Q: What does r2SCAN give for MgTi2Ir3 (space group P4/mmm)?
A: The formation enthalpy is -0.9 eV atom⁻¹.

Task: estimate the r2SCAN result for orthorhombic AsLiO4Sr (space group Pna21).
Answer: formation enthalpy -2.3 eV atom⁻¹

Q: What does r2SCAN give for Ba3GdRu2O9 (space group P63/mmc)?
A: The formation enthalpy is -2.5 eV atom⁻¹.

Q: What does r2SCAN give for double perovskite CaO6Sr2Te?
A: The formation enthalpy is -2.6 eV atom⁻¹.

Task: estimate the r2SCAN result for hexagonal B6MgNb2 (space group P6/mmm).
Answer: formation enthalpy -0.6 eV atom⁻¹

Q: What does r2SCAN give for cubic In4Ni4Sr3 (space group I-43m)?
A: The formation enthalpy is -0.3 eV atom⁻¹.

Task: estimate the r2SCAN result for cubic Pb13Rh4Sr3 (space group Pm-3n).
Answer: formation enthalpy -0.4 eV atom⁻¹

Task: estimate the r2SCAN result for monoclinic Cr2O8Sc2Ti (space group C2/m).
Answer: formation enthalpy -3.2 eV atom⁻¹

Task: estimate the r2SCAN result for tetragonal Li2MgSe4Si (space group I-4).
Answer: formation enthalpy -1.1 eV atom⁻¹

Q: What does r2SCAN give for monoclinic Mn2NbS6 (space group C2/m)?
A: The formation enthalpy is -0.9 eV atom⁻¹.

Task: estimate the HSE06 result for ScVO3 (space group Ibca).
Answer: formation enthalpy -3.2 eV atom⁻¹

Q: What does r2SCAN give for Rb2SbF5 (space group Cmcm)?
A: The formation enthalpy is -2.8 eV atom⁻¹.